Computed values

| Crystal | Symmetry | System | Functional | Median group velocity v_g of the heat carriers in the most thermally resistive direction [km s⁻¹] | Median τ_ph (heat carriers, lowest-κ direction) [ps] |
|---|---|---|---|---|---|
| cesium trichlorocobaltate(II) (CsCoCl3) | No. 194 | for T = 300 K | r2SCAN+U+rVV10 | 1.3 | 8.4 |